- single gas-phase pair of neutral Cd and Lu atoms, lowest unrestricted SCF solution located: scalar-relativistic r²SCAN S² expectation value at an internuclear distance of 2.6 Å 0.94, S² expectation value at an internuclear distance of 2.8 Å 0.92
- single gas-phase pair of neutral Al and Bi atoms, lowest unrestricted SCF solution located: scalar-relativistic r²SCAN S² expectation value at an internuclear distance of 2 Å 0.00, S² expectation value at an internuclear distance of 2.2 Å 2.01, S² expectation value at an internuclear distance of 2.4 Å 2.02
- single gas-phase pair of neutral Sc and Ni atoms, lowest unrestricted SCF solution located: scalar-relativistic r²SCAN S² expectation value at an internuclear distance of 1.1 Å 0.77, S² expectation value at an internuclear distance of 1.2 Å 0.78, S² expectation value at an internuclear distance of 1.3 Å 0.80, S² expectation value at an internuclear distance of 1.4 Å 0.76, S² expectation value at an internuclear distance of 1.5 Å 0.76, S² expectation value at an internuclear distance of 1.6 Å 0.76
- single gas-phase pair of neutral Si and Ba atoms, lowest unrestricted SCF solution located: scalar-relativistic r²SCAN S² expectation value at an internuclear distance of 0.6 Å 2.01, S² expectation value at an internuclear distance of 0.7 Å 6.01, S² expectation value at an internuclear distance of 0.8 Å 6.02, S² expectation value at an internuclear distance of 0.9 Å 6.02, S² expectation value at an internuclear distance of 1 Å 6.03, S² expectation value at an internuclear distance of 1.1 Å 0.00
- single gas-phase pair of neutral Sc and Sn atoms, lowest unrestricted SCF solution located: scalar-relativistic r²SCAN S² expectation value at an internuclear distance of 0.6 Å 3.76, S² expectation value at an internuclear distance of 0.7 Å 3.76, S² expectation value at an internuclear distance of 0.8 Å 3.77, S² expectation value at an internuclear distance of 0.9 Å 3.77, S² expectation value at an internuclear distance of 1 Å 3.77, S² expectation value at an internuclear distance of 1.1 Å 3.77
- single gas-phase pair of neutral Al and Si atoms, lowest unrestricted SCF solution located: scalar-relativistic r²SCAN S² expectation value at an internuclear distance of 1.5 Å 0.77, S² expectation value at an internuclear distance of 1.6 Å 0.77, S² expectation value at an internuclear distance of 1.8 Å 0.78, S² expectation value at an internuclear distance of 2 Å 3.75, S² expectation value at an internuclear distance of 2.2 Å 3.75
- single gas-phase pair of neutral Tc and Bi atoms, lowest unrestricted SCF solution located: scalar-relativistic r²SCAN S² expectation value at an internuclear distance of 1.5 Å 2.03, S² expectation value at an internuclear distance of 1.6 Å 2.03, S² expectation value at an internuclear distance of 1.8 Å 2.05, S² expectation value at an internuclear distance of 2 Å 2.21, S² expectation value at an internuclear distance of 2.2 Å 6.24, S² expectation value at an internuclear distance of 2.4 Å 6.47
- an isolated pair of neutral Si and Hf atoms, lowest electronic state found, spin-unrestricted: scalar-relativistic r²SCAN S² expectation value at an internuclear distance of 2 Å 0.40, S² expectation value at an internuclear distance of 2.2 Å 0.15
- single gas-phase pair of neutral He and Sr atoms, lowest unrestricted SCF solution located: scalar-relativistic r²SCAN S² expectation value at an internuclear distance of 1.3 Å 0.00, S² expectation value at an internuclear distance of 1.4 Å 0.00, S² expectation value at an internuclear distance of 1.5 Å 0.00, S² expectation value at an internuclear distance of 1.6 Å 0.00, S² expectation value at an internuclear distance of 1.8 Å 0.00, S² expectation value at an internuclear distance of 2 Å 0.00
- single gas-phase pair of neutral Be and Mg atoms, lowest unrestricted SCF solution located: scalar-relativistic r²SCAN S² expectation value at an internuclear distance of 0.05 Å 2.01, S² expectation value at an internuclear distance of 0.07 Å 2.01, S² expectation value at an internuclear distance of 0.1 Å 2.01, S² expectation value at an internuclear distance of 0.125 Å 2.02, S² expectation value at an internuclear distance of 0.15 Å 2.02, S² expectation value at an internuclear distance of 0.2 Å 2.02
- single gas-phase pair of neutral Cl and Ba atoms, lowest unrestricted SCF solution located: scalar-relativistic r²SCAN S² expectation value at an internuclear distance of 2 Å 0.75, S² expectation value at an internuclear distance of 2.2 Å 0.75
- single gas-phase pair of neutral Si and Nb atoms, lowest unrestricted SCF solution located: scalar-relativistic r²SCAN S² expectation value at an internuclear distance of 1.1 Å 3.76, S² expectation value at an internuclear distance of 1.2 Å 3.76, S² expectation value at an internuclear distance of 1.3 Å 3.76, S² expectation value at an internuclear distance of 1.4 Å 3.76, S² expectation value at an internuclear distance of 1.5 Å 3.77, S² expectation value at an internuclear distance of 1.6 Å 3.77